DFT results

titanium silicide TiSi2 (Fddd, orthorhombic), off-center Ar on Ti's site, a < b < c axis setting / RPBE (remark: not checked against measurements; a host atom left its site as it relaxed) / formation energy above that of the most favorable Ar site, at the Ti-rich extreme where the formation energy of a native defect falls to zero 3.78 eV / formation energy above that of the most favorable Ar site, at the Si-rich extreme where the formation energy of a native defect falls to zero 0.00 eV / formation energy relative to the most stable Ar site, at the midpoint of the chemical potential range 1.26 eV